When an iodine dopant on a selenium site (I(Se)) in orthorhombic GeAsSe (Pnna) is calculated with r2SCAN+rVV10, the distance between I and its nearest neighbor Ge in the +1 charge state is 2.63 angstrom, the magnitude of the I displacement from its lattice site for defect charge +1 is 0.14 angstrom, the distance between I and its nearest neighbor Ge in the -1 charge state is 2.55 angstrom and the magnitude of the I displacement from its lattice site for defect charge -1 is 0.21 angstrom.